Calculated properties

TPSS gives 4H-Ag in P6$_3$/mmc, no. 194 (+1% (0001) biaxial strain) a density of states within about 0.2 eV of the Fermi level of 0.278 states/eV per atom and a mean Fermi velocity of 13.53 10⁵ m/s.